First-principles data

Within r2SCAN+rVV10, the (100) surface of Y6Si2TeSe3 in C2/m (ending in Se over Y2Si) is found to have a workfunction of 3.53 eV.
The (110) surface of Ti7TaC8 in Fm-3m (ending in Ti4C4 over Ti3TaC4) was studied in r2SCAN, where its workfunction equals 3.92 eV.
Within r2SCAN, a (001)-oriented surface of AgBaCa in P2₁/c (terminated by Ca over Ba) is found to have a workfunction of 2.53 eV.
Within r2SCAN, a (010)-oriented surface of Mg₅Rh₆Y in Cmmm (terminated by Mg₂Rh₂ over YMgRh₂) is found to have a workfunction of 4.25 eV.
A (110)-oriented surface of CrNbV in Imma (terminated by half a layer of VCr over Nb) was studied in r2SCAN, where its workfunction equals 4.12 eV.
A (100)-oriented surface of CoNbRuZn in F4̄3m (terminated by half a layer of CoRu over NbZn) was studied in r2SCAN, where its workfunction equals 4.00 eV.
Within r2SCAN, a (111)-oriented surface of L12 Ir₃Zr in Pm3̄m (terminated by Ir3Zr over Ir3Zr) is found to have a workfunction of 4.70 eV.
Within r2SCAN, a (0001)-oriented surface of Ag₂Al₇Ca₂Sr in R3̄m (terminated by Al over Ca) is found to have a workfunction of 3.77 eV.
Within r2SCAN, the (100) surface of Ti4N in Cmmm (ending in Ti over Ti2N) is found to have a workfunction of 3.70 eV.
Within r2SCAN, a (0001)-oriented surface of IrTa₃Zr₂ in P6₃/mmc (terminated by half a layer of Zr over Ir) is found to have a workfunction of 3.41 eV.
Within r2SCAN, the (001) surface of Pd4Se in P-421c (ending in half a plane of Se over 2 Pd) is found to have a workfunction of 4.94 eV.
A (101̄1)-oriented surface of BaPt₅ in P6/mmm (terminated by half a layer of Pt over Pt and BaPt₂) was studied in r2SCAN, where its workfunction equals 4.34 eV.
A (001)-oriented surface of Gd₃Sn₇ in Cmmm (terminated by GdSn₄ over Gd₂Sn₃) was studied in r2SCAN, where its workfunction equals 4.14 eV.
A (311)-oriented surface of Ag₈Ca₁₉N₇ in Fm3̄m (terminated by 2 Ca (out of Ca₇Ag) over Ag, N, Ca₅Ag (out of Ca₇Ag) and 2 N) was studied in r2SCAN, where its workfunction equals 3.00 eV.
Within r2SCAN, a (001)-oriented surface of Rh₃Sn₅Tb₂ in Cmc2₁ (terminated by TbRh over TbSn) is found to have a workfunction of 3.48 eV.
Within r2SCAN, the (001) surface of CoNi5 in P4/mmm (ending in Ni over Ni, Ni, Ni and Co) is found to have a workfunction of 4.99 eV.
A (100)-oriented surface of CrNdOSe₂ in C2/m (terminated by Se over 2 Cr) was studied in r2SCAN, where its workfunction equals 4.13 eV.
Within r2SCAN, a (112̄0)-oriented surface of B₄Ir₃Sc in P6₃/m (terminated by Sc₂B₂ over B) is found to have a workfunction of 3.52 eV.
Within r2SCAN, a (110)-oriented surface of Au₂InSc in Fm3̄m (terminated by Au2InSc over Au2InSc) is found to have a workfunction of 4.23 eV.
Within r2SCAN, a (101)-oriented surface of Os₂Si₂Yb in I4/mmm (terminated by Os over Si) is found to have a workfunction of 4.74 eV.
A (100)-oriented surface of Co₂Sc₃Si₄ in C2/m (terminated by Si over Sc) was studied in r2SCAN, where its workfunction equals 3.65 eV.
Within r2SCAN, a (101)-oriented surface of Cu₂NiZn₅ in I4/mmm (terminated by Zn over Zn and Cu) is found to have a workfunction of 4.23 eV.
A (0001)-oriented surface of InLaPd₂ in P6₃/mmc (terminated by half a layer of Pd over In) was studied in r2SCAN, where its workfunction equals 4.12 eV.
A (110)-oriented surface of cubic Laves phase Pd₂Sr in Fd3̄m (terminated by Pd over SrPd) was studied in r2SCAN, where its workfunction equals 3.76 eV.